DFT results

monoclinic hafnium oxide (space group P21/c, No. 14), defect pair of a substitutional niobium impurity at the hafnium site and a substitutional calcium impurity at the hafnium site, charge -2, spin 1/2, about C1 symmetry, nucleus: Hf with 7 O at 2.04 to 2.24 Å, 3.59 Å from the atom with the most spin by PBEsol on HSE06 geometries (remark: hardly checked against measurements for such a metal; the isotropic part lacks core polarization) -> ¹⁷⁷Hf isotropic hyperfine parameter a_iso 5.00 MHz, ¹⁷⁷Hf anisotropic hyperfine parameter b (A∥ = a + 2b) 0.23 MHz
HfZrO4 (space group Pc), Mg on Hf's site next to Y on Hf's site, polar orthorhombic phase, Hf and Zr in alternate (001) planes, charge 0, spin 1/2, about C1 symmetry, nucleus: Hf with 8 O at 2.04 to 2.63 Å, 2.63 Å from the atom with the most spin by HSE06 hybrid DFT (remark: a lower, rearranged state exists; the isotropic part lacks core polarization) -> ¹⁷⁷Hf isotropic hyperfine parameter a_iso -10.3 MHz, ¹⁷⁷Hf anisotropic hyperfine parameter b (A∥ = a + 2b) -0.46 MHz